Calculated properties

Formula; Symmetry; System; Method; Remark; Result
GeSe; -; 2D slab, double layer, 180° relative rotation, Ge facing a hollow of the other layer; DFT (r2SCAN); doubtful; electron affinity (EA) 4.38 eV
GaInSeTe; -; 2D slab, parallel bilayer, Se-on-Ga stacking; PBE+D4; doubtful; ionization potential 4.80 eV
Ta2ZrNbSi3Ge; Pm; 2 + 2 superlattice; MACE-MPA-0 (machine-learned potential); -; cell volume per atom 16.8 Å³ per atom
orthorhombic VTaHf₂Li₄; Pmm2, no. 25; 2/2 superlattice; DFT (PBEsol); -; cell volume per atom 17.7 Å³ per atom
monoclinic Cd₂ZnMgO₄; Pm, no. 6; 2/2 superlattice; DFT (PBE); -; cell volume per atom 14.5 Å³ per atom
GeBrI; -; 2D slab, 180°-twisted bilayer, I-on-I stacking; rev-vdW-DF2; -; "a-axis lattice constant 4.130 Å; mean nearest-neighbour distance 2.899 Å; thickness t measured between outermost atomic centres 9.996 Å; center-to-center interlayer distance 6.614 Å"
MoSTe; -; 2D slab, bilayer, parallel stacking, Te above a hollow site; PBE+D3(BJ); doubtful; ionization potential 5.88 eV
TaS₂; -; 2D slab, 180°-twisted bilayer, S-on-S stacking; DFT-LDA; -; calculated bandgap 0.00 eV
NiPt2; Fm-3m; -; LAK; -; "density of electronic states g(E) within roughly 0.4 eV on either side of the Fermi level 0.628 states/eV per atom; electron spin polarization in an energy window around EF -47.96 %; largest atomic spin magnetic moment 1.198 Bohr magnetons"
tetragonal Cu₂YSiGe; I4mm, no. 107; -; DFT-LDA; -; calculated bandgap 0.00 eV
TiMoSe4; P-6m2; -; GFN1-xTB (tight binding); doubtful: it relaxed to a cell whose proportions differ from the given one's by over 8%; cell volume per atom 19.8 Å³ per atom
TaAg; P4/nmm; -; PET-OMAD-S (machine-learned potential); -; cell volume per atom 17.2 Å³ per atom
CuAu-ordered GaP₀.₅As₀.₅; P-4m2, no. 115; -; DFT-LDA; -; electron effective mass m* 0.07 m_0
orthorhombic CdZnHf; Pma2, no. 28; 2/2 superlattice; DFT (PBEsol); -; formation enthalpy -0.04 eV/atom
SrNaHg2; Fm-3m; -; DFT (PBE); -; density of electronic states g(E) within roughly 0.4 eV on either side of the Fermi level 0.751 states/eV per atom
PtNiSi2; Pmn21; -; DFT-LDA; doubtful: it includes the strain energy of another functional's geometry; formation enthalpy -0.63 eV/atom
tetragonal AlCuNi; I4mm, no. 107; -; MACE-MPA-0 (machine-learned potential); -; formation enthalpy -0.36 eV/atom
orthorhombic Fe₂Ru₂NbTaSc₂; Pma2, no. 28; 2/2 superlattice; DFT (PBE); -; "density of electronic states g(E) within roughly 0.4 eV on either side of the Fermi level 0.452 states/eV per atom; electron spin polarization in an energy window around EF 19.59 %"
Sb₂Se₂Te; -; 2D slab, 180°-twisted bilayer, Se-on-Te stacking; hybrid DFT (HSE06); -; calculated bandgap 0.54 eV
Cu3PdN; Pm-3m; -; MACE-MPA-0 (machine-learned potential); -; cell volume per atom 11.6 Å³ per atom
trigonal GaAlIn₄As₄Sb₂; P3m1, no. 156; 1/1 superlattice; PET-MAD-S 1.6 (machine-learned potential); -; "second-order elastic constant C44 22.44 GPa; polycrystalline Poisson's ratio ν (Hill average) 0.292; Vickers hardness predicted by an empirical model 3.871 GPa; longitudinal wave velocity of the polycrystalline aggregate 4.053 km s⁻¹; polycrystalline shear wave velocity 2.198 km s⁻¹; ΘD (elastic) 238.6 K"
Y2Te2Se; -; sheet; hybrid DFT (HSE06); -; electron affinity (EA) 4.85 eV
monoclinic K₄Cl₂IBr; P2/m, no. 10; 1/1 superlattice; DFT (PBE); -; formation enthalpy -1.85 eV/atom
NaCuIn2I8; P3m1; 1 + 1 superlattice; PBE+D3(BJ); -; net magnetization 0.02 μ_B/atom